Relaxed structures from a DFT study of MoOCl adsorbed on Si-terminated Mo3Si(110) precovered with 8.9 O per nm²

They can include metastable forms and reference structures, such as a clean host or a free molecule. Learned potentials proposed many of the starting structures, and made any amorphous part.

A slab (ClMo49O13Si24), relaxed in rev-vdW-DF2 with the first 32 atoms held:
87
Lattice="11.9807 0 0 -3.9936 11.2955 0 0 0 22.5" pbc="T T F"
Si 5.99 0 6
Si 9.984 1.412 6
Si 1.997 2.824 6
Si 5.99 4.236 6
Si -1.997 5.648 6
Si 1.997 7.06 6
Si 5.99 8.472 6
Si -1.997 9.884 6
Mo 0.499 0.706 6.865
Mo 3.494 0.706 6.865
Mo -0.499 3.53 6.865
Mo 8.486 3.53 6.865
Mo 4.493 6.354 6.865
Mo 7.488 6.354 6.865
Mo 0.499 9.178 6.865
Mo 3.494 9.178 6.865
Mo 7.987 0.706 7.729
Mo 5.99 2.118 7.729
Mo 3.994 3.53 7.729
Mo 1.997 4.942 7.729
Mo 0 6.354 7.729
Mo -1.997 7.766 7.729
Mo 7.987 9.178 7.729
Mo 5.99 10.589 7.729
Mo 1.498 2.118 8.594
Mo 10.483 2.118 8.594
Mo 6.489 4.942 8.594
Mo 9.485 4.942 8.594
Mo 2.496 7.766 8.594
Mo 5.491 7.766 8.594
Mo -1.498 10.589 8.594
Mo 1.498 10.589 8.594
Si 7.983 2.818 9.447
Si 4.002 5.639 9.427
Si 7.979 7.054 9.444
Si 4.008 9.886 9.442
Si 3.982 1.378 9.492
Si -0.009 4.243 9.477
Si 0.001 8.48 9.471
Si -3.991 11.286 9.482
Mo 6.55 0.711 10.321
Mo 9.49 0.655 10.326
Mo 5.48 3.447 10.328
Mo 2.559 3.552 10.332
Mo 1.504 6.288 10.301
Mo -2.511 9.111 10.333
Mo 6.525 9.185 10.332
Mo -1.439 6.4 10.378
Mo 7.894 5.012 11.121
Mo 5.868 6.387 11.145
Mo 3.955 7.829 11.094
Mo 1.95 9.209 11.149
Mo 1.923 0.744 11.195
Mo -0.06 2.183 11.171
Mo 9.869 3.564 11.156
Mo 0.007 10.633 11.303
Mo 7.474 2.117 12.102
Mo 0.459 4.938 12.099
Mo 3.489 5.002 12.128
Mo 8.34 7.744 12.114
Mo 7.451 10.591 12.126
Mo 4.526 2.094 12.186
Mo 4.497 10.574 12.165
Mo -0.475 7.65 12.259
Si 2.043 2.762 12.738
Si 6.108 4.215 12.702
Si 1.987 7.018 12.722
Si -1.955 9.811 12.727
Si 10.123 1.45 12.768
Si 9.944 5.482 12.752
Si 5.936 8.473 12.791
O 9.211 2.721 13.248
O 0.519 3.131 13.241
O 5.24 5.509 13.201
O 8.421 5.927 13.2
O -2.798 11.127 13.249
O 4.582 0.265 13.257
Si 2.029 10.734 13.259
O 7.318 0.498 13.433
O 10.035 0.047 13.625
O 6.047 2.811 13.573
O 3.334 3.32 13.605
O -0.738 5.974 13.643
O -2.042 8.401 13.589
Mo 3.566 8.462 13.854
O 2.326 9.735 14.56
Cl 4.315 7.298 15.645

A slab (ClMo49O13Si24), relaxed in rev-vdW-DF2 with the first 32 atoms held:
87
Lattice="11.9807 0 0 -3.9936 11.2955 0 0 0 22.5" pbc="T T F"
Si 5.99 0 6
Si 9.984 1.412 6
Si 1.997 2.824 6
Si 5.99 4.236 6
Si -1.997 5.648 6
Si 1.997 7.06 6
Si 5.99 8.472 6
Si -1.997 9.884 6
Mo 0.499 0.706 6.865
Mo 3.494 0.706 6.865
Mo -0.499 3.53 6.865
Mo 8.486 3.53 6.865
Mo 4.493 6.354 6.865
Mo 7.488 6.354 6.865
Mo 0.499 9.178 6.865
Mo 3.494 9.178 6.865
Mo 7.987 0.706 7.729
Mo 5.99 2.118 7.729
Mo 3.994 3.53 7.729
Mo 1.997 4.942 7.729
Mo 0 6.354 7.729
Mo -1.997 7.766 7.729
Mo 7.987 9.178 7.729
Mo 5.99 10.589 7.729
Mo 1.498 2.118 8.594
Mo 10.483 2.118 8.594
Mo 6.489 4.942 8.594
Mo 9.485 4.942 8.594
Mo 2.496 7.766 8.594
Mo 5.491 7.766 8.594
Mo -1.498 10.589 8.594
Mo 1.498 10.589 8.594
Si 7.981 2.818 9.445
Si 4.007 5.636 9.422
Si 3.977 1.379 9.492
Si 0.001 4.239 9.468
Si 7.975 7.053 9.464
Si -0.006 8.478 9.47
Si 3.998 9.887 9.455
Si -3.99 11.288 9.472
Mo 9.492 0.637 10.288
Mo 6.552 0.728 10.329
Mo 5.46 3.448 10.32
Mo 2.552 3.553 10.333
Mo 1.5 6.283 10.293
Mo -2.527 9.109 10.339
Mo -1.448 6.396 10.381
Mo 6.517 9.195 10.354
Mo 9.891 3.555 11.131
Mo 3.939 7.811 11.08
Mo 1.897 0.719 11.189
Mo -0.066 2.175 11.175
Mo 7.904 4.989 11.152
Mo 5.872 6.399 11.171
Mo 1.941 9.206 11.153
Mo 0.004 10.634 11.279
Mo 7.498 2.061 12.127
Mo 0.452 4.934 12.086
Mo 3.491 5 12.129
Mo 8.326 7.753 12.144
Mo 4.466 2.075 12.171
Mo 4.459 10.591 12.171
Mo 7.421 10.626 12.187
Mo -0.473 7.616 12.254
Si 9.952 1.542 12.696
Si 2.043 2.78 12.726
Si 6.09 4.173 12.68
Si 1.981 6.991 12.714
Si -1.916 9.815 12.717
Si 9.902 5.386 12.806
Si 5.795 8.472 12.83
O 4.545 0.261 13.248
O 0.519 3.115 13.236
O 5.254 5.478 13.204
O 8.399 5.927 13.228
O -2.764 11.132 13.237
Si 1.989 10.724 13.276
O 7.284 0.482 13.463
O 6.045 2.767 13.547
O 10.019 0.129 13.591
O 3.329 3.337 13.608
O -0.76 5.938 13.631
O -1.986 8.399 13.57
O 7.258 8.92 13.558
Mo 3.487 8.463 13.874
O 2.262 9.747 14.596
Cl 4.331 7.307 15.626

A slab (ClMo49O13Si24), relaxed in rev-vdW-DF2 with the first 32 atoms held:
87
Lattice="11.9807 0 0 -3.9936 11.2955 0 0 0 22.5" pbc="T T F"
Si 5.99 0 6
Si 9.984 1.412 6
Si 1.997 2.824 6
Si 5.99 4.236 6
Si -1.997 5.648 6
Si 1.997 7.06 6
Si 5.99 8.472 6
Si -1.997 9.884 6
Mo 0.499 0.706 6.865
Mo 3.494 0.706 6.865
Mo -0.499 3.53 6.865
Mo 8.486 3.53 6.865
Mo 4.493 6.354 6.865
Mo 7.488 6.354 6.865
Mo 0.499 9.178 6.865
Mo 3.494 9.178 6.865
Mo 7.987 0.706 7.729
Mo 5.99 2.118 7.729
Mo 3.994 3.53 7.729
Mo 1.997 4.942 7.729
Mo 0 6.354 7.729
Mo -1.997 7.766 7.729
Mo 7.987 9.178 7.729
Mo 5.99 10.589 7.729
Mo 1.498 2.118 8.594
Mo 10.483 2.118 8.594
Mo 6.489 4.942 8.594
Mo 9.485 4.942 8.594
Mo 2.496 7.766 8.594
Mo 5.491 7.766 8.594
Mo -1.498 10.589 8.594
Mo 1.498 10.589 8.594
Si 7.981 2.832 9.447
Si 3.984 5.628 9.431
Si 7.994 7.054 9.443
Si 3.989 1.383 9.493
Si -0.002 4.239 9.466
Si 0.005 8.478 9.483
Si 4.012 9.872 9.454
Si 7.981 11.29 9.48
Mo 6.557 0.724 10.324
Mo 9.472 0.667 10.322
Mo 5.487 3.459 10.292
Mo 1.494 6.289 10.325
Mo -2.507 9.111 10.328
Mo 6.526 9.194 10.333
Mo 2.564 3.549 10.359
Mo -1.429 6.391 10.369
Mo 7.865 5.032 11.145
Mo 5.866 6.37 11.11
Mo 1.967 9.232 11.145
Mo 1.926 0.726 11.171
Mo -0.067 2.201 11.151
Mo 9.853 3.585 11.151
Mo 3.93 7.788 11.152
Mo 0.012 10.629 11.293
Mo 7.43 2.211 12.086
Mo 0.428 4.875 12.122
Mo 8.345 7.752 12.123
Mo 7.454 10.618 12.11
Mo 4.546 2.106 12.16
Mo 3.478 4.897 12.21
Mo 4.505 10.586 12.158
Mo -0.473 7.683 12.251
Si 10.088 1.471 12.738
Si 5.914 4.374 12.719
Si 9.962 5.523 12.735
Si -1.959 9.825 12.722
Si 2.024 2.634 12.759
Si 1.962 7.091 12.807
Si 5.948 8.45 12.777
O 4.59 0.284 13.239
O 9.2 2.762 13.221
O 0.505 3.053 13.236
O 8.454 5.946 13.224
O -2.8 11.141 13.248
Si 2.047 10.779 13.276
O 7.319 0.562 13.406
O 6.046 2.901 13.53
O 1.957 5.52 13.482
O 10.046 0.074 13.61
O 3.32 3.187 13.621
O -0.707 5.998 13.624
O -2.037 8.417 13.586
Mo 3.575 8.566 13.822
O 2.354 9.822 14.605
Cl 4.269 7.104 15.44

A slab (ClMo49O13Si24), relaxed in rev-vdW-DF2 with the first 32 atoms held:
87
Lattice="11.9807 0 0 -3.9936 11.2955 0 0 0 22.5" pbc="T T F"
Si 5.99 0 6
Si 9.984 1.412 6
Si 1.997 2.824 6
Si 5.99 4.236 6
Si -1.997 5.648 6
Si 1.997 7.06 6
Si 5.99 8.472 6
Si -1.997 9.884 6
Mo 0.499 0.706 6.865
Mo 3.494 0.706 6.865
Mo -0.499 3.53 6.865
Mo 8.486 3.53 6.865
Mo 4.493 6.354 6.865
Mo 7.488 6.354 6.865
Mo 0.499 9.178 6.865
Mo 3.494 9.178 6.865
Mo 7.987 0.706 7.729
Mo 5.99 2.118 7.729
Mo 3.994 3.53 7.729
Mo 1.997 4.942 7.729
Mo 0 6.354 7.729
Mo -1.997 7.766 7.729
Mo 7.987 9.178 7.729
Mo 5.99 10.589 7.729
Mo 1.498 2.118 8.594
Mo 10.483 2.118 8.594
Mo 6.489 4.942 8.594
Mo 9.485 4.942 8.594
Mo 2.496 7.766 8.594
Mo 5.491 7.766 8.594
Mo -1.498 10.589 8.594
Mo 1.498 10.589 8.594
Si 3.986 5.63 9.435
Si 7.996 7.056 9.449
Si 3.979 1.389 9.483
Si 7.989 2.833 9.459
Si -0.009 4.241 9.461
Si 0.007 8.476 9.474
Si 4.008 9.881 9.464
Si 7.982 11.277 9.469
Mo 6.554 0.731 10.332
Mo 9.48 0.656 10.343
Mo 5.475 3.471 10.284
Mo 2.559 3.555 10.315
Mo 1.485 6.271 10.338
Mo -2.513 9.11 10.332
Mo 6.524 9.193 10.34
Mo -1.433 6.411 10.363
Mo -0.066 2.169 11.131
Mo 5.873 6.396 11.132
Mo 3.902 7.782 11.141
Mo 1.948 9.24 11.141
Mo 1.893 0.712 11.18
Mo 9.886 3.591 11.169
Mo 7.89 5.058 11.16
Mo 0.001 10.649 11.254
Mo 4.446 2.136 12.135
Mo 7.418 2.242 12.08
Mo 0.474 4.854 12.142
Mo 3.456 4.9 12.188
Mo -0.443 7.737 12.227
Mo 8.356 7.759 12.152
Mo 4.502 10.592 12.21
Mo 7.446 10.551 12.196
Si 1.853 2.756 12.703
Si 5.891 4.377 12.701
Si 9.989 5.557 12.723
Si -1.911 9.828 12.717
Si 10.155 1.518 12.774
Si 1.967 7.103 12.802
Si 5.826 8.424 12.779
O 4.525 0.327 13.21
O 9.168 2.762 13.216
Si 1.991 10.841 13.24
O 8.48 5.923 13.252
O -2.752 11.126 13.262
O 7.285 0.595 13.393
O 5.996 2.903 13.509
O 1.977 5.545 13.505
O 10.027 0.101 13.616
O 3.229 3.177 13.567
O -0.655 6.009 13.592
O -1.978 8.413 13.573
O 7.247 8.868 13.579
Mo 3.46 8.655 13.843
O 2.236 9.903 14.6
Cl 4.445 7.332 15.431

A slab (ClMo49O13Si24), relaxed in rev-vdW-DF2 with the first 32 atoms held:
87
Lattice="11.9807 0 0 -3.9936 11.2955 0 0 0 22.5" pbc="T T F"
Si 5.99 0 6
Si 9.984 1.412 6
Si 1.997 2.824 6
Si 5.99 4.236 6
Si -1.997 5.648 6
Si 1.997 7.06 6
Si 5.99 8.472 6
Si -1.997 9.884 6
Mo 0.499 0.706 6.865
Mo 3.494 0.706 6.865
Mo -0.499 3.53 6.865
Mo 8.486 3.53 6.865
Mo 4.493 6.354 6.865
Mo 7.488 6.354 6.865
Mo 0.499 9.178 6.865
Mo 3.494 9.178 6.865
Mo 7.987 0.706 7.729
Mo 5.99 2.118 7.729
Mo 3.994 3.53 7.729
Mo 1.997 4.942 7.729
Mo 0 6.354 7.729
Mo -1.997 7.766 7.729
Mo 7.987 9.178 7.729
Mo 5.99 10.589 7.729
Mo 1.498 2.118 8.594
Mo 10.483 2.118 8.594
Mo 6.489 4.942 8.594
Mo 9.485 4.942 8.594
Mo 2.496 7.766 8.594
Mo 5.491 7.766 8.594
Mo -1.498 10.589 8.594
Mo 1.498 10.589 8.594
Si 7.979 2.814 9.433
Si 0.018 4.244 9.425
Si 3.989 1.412 9.466
Si 3.991 5.647 9.489
Si 7.992 7.056 9.46
Si -0.011 8.489 9.464
Si 3.99 9.88 9.464
Si -3.971 11.28 9.453
Mo 9.475 0.628 10.326
Mo 5.476 3.468 10.329
Mo 1.489 6.319 10.335
Mo -1.419 6.364 10.306
Mo 6.554 9.207 10.33
Mo 6.561 0.749 10.36
Mo 2.528 3.546 10.361
Mo -2.514 9.105 10.372
Mo -0.115 2.174 11.082
Mo 9.913 3.566 11.069
Mo 7.95 4.968 11.119
Mo 1.855 0.791 11.231
Mo 5.934 6.375 11.193
Mo 3.944 7.854 11.178
Mo 1.903 9.247 11.159
Mo -0.082 10.719 11.176
Mo -0.483 7.844 12.055
Mo 4.431 2.141 12.156
Mo 7.547 2.063 12.208
Mo 0.488 4.883 12.156
Mo 3.475 4.926 12.189
Mo 8.607 7.692 12.234
Mo 4.493 10.569 12.169
Mo 7.462 10.664 12.153
Si 10.003 5.586 12.729
Si 2.091 7.109 12.719
Si 6.086 8.343 12.717
Si 2.009 11.179 12.745
Si 9.981 1.486 12.784
Si 6.215 4.287 12.779
Si -1.883 9.9 12.764
Si 1.889 2.744 12.852
O 4.49 0.294 13.246
O 1.208 8.397 13.235
O 4.576 8.724 13.247
O 5.226 5.517 13.259
O -2.773 11.175 13.286
O 7.303 0.386 13.629
O 6.052 2.834 13.556
O 3.317 3.237 13.574
O 2.002 5.725 13.599
O -1.881 8.491 13.632
O 7.397 8.875 13.568
O 6.027 11.268 13.553
Mo 10.708 3.517 13.824
O 0.684 3.38 13.851
Cl 9.49 3.689 15.721

A slab (Mo48O12Si24), relaxed in rev-vdW-DF2 with the first 32 atoms held:
84
Lattice="11.9807 0 0 -3.9936 11.2955 0 0 0 22.5" pbc="T T F"
Si 5.99 0 6
Si 9.984 1.412 6
Si 1.997 2.824 6
Si 5.99 4.236 6
Si -1.997 5.648 6
Si 1.997 7.06 6
Si 5.99 8.472 6
Si -1.997 9.884 6
Mo 0.499 0.706 6.865
Mo 3.494 0.706 6.865
Mo -0.499 3.53 6.865
Mo 8.486 3.53 6.865
Mo 4.493 6.354 6.865
Mo 7.488 6.354 6.865
Mo 0.499 9.178 6.865
Mo 3.494 9.178 6.865
Mo 7.987 0.706 7.729
Mo 5.99 2.118 7.729
Mo 3.994 3.53 7.729
Mo 1.997 4.942 7.729
Mo 0 6.354 7.729
Mo -1.997 7.766 7.729
Mo 7.987 9.178 7.729
Mo 5.99 10.589 7.729
Mo 1.498 2.118 8.594
Mo 10.483 2.118 8.594
Mo 6.489 4.942 8.594
Mo 9.485 4.942 8.594
Mo 2.496 7.766 8.594
Mo 5.491 7.766 8.594
Mo -1.498 10.589 8.594
Mo 1.498 10.589 8.594
Si 4.006 5.643 9.435
Si 4 9.891 9.447
Si 0.006 0.007 9.466
Si 3.987 1.394 9.483
Si 7.978 2.812 9.456
Si 0.001 4.24 9.462
Si 7.98 7.044 9.47
Si 0.002 8.474 9.468
Mo 9.482 0.625 10.312
Mo 5.463 3.456 10.341
Mo 2.55 3.565 10.331
Mo 1.502 6.287 10.289
Mo -2.516 9.103 10.332
Mo 6.554 9.204 10.308
Mo 6.548 0.737 10.361
Mo -1.438 6.395 10.383
Mo 9.885 3.562 11.139
Mo 3.946 7.835 11.118
Mo 1.888 0.737 11.183
Mo -0.084 2.192 11.18
Mo 7.892 4.978 11.179
Mo 5.884 6.416 11.172
Mo 1.95 9.188 11.163
Mo -0.057 10.63 11.206
Mo 0.459 4.959 12.109
Mo 3.465 5.033 12.14
Mo 4.435 2.102 12.185
Mo 7.506 2.07 12.205
Mo -0.444 7.649 12.249
Mo 8.353 7.762 12.154
Mo 4.557 10.583 12.186
Mo 7.448 10.632 12.173
Si 9.937 1.553 12.712
Si 2.019 2.799 12.722
Si 6.059 4.2 12.709
Si 2.021 7.072 12.703
Si 5.857 8.487 12.735
Si -1.912 9.83 12.709
Si 9.915 5.427 12.799
Si 2.002 11.047 12.796
O 5.22 5.511 13.232
O -2.747 11.149 13.238
O 4.501 0.274 13.266
O 0.503 3.139 13.251
O 8.415 5.943 13.252
O 10.062 0.124 13.586
O 7.317 0.354 13.599
O 6.033 2.79 13.582
O 3.302 3.341 13.613
O -0.735 5.952 13.63
O -1.952 8.421 13.574
O 7.266 8.895 13.573
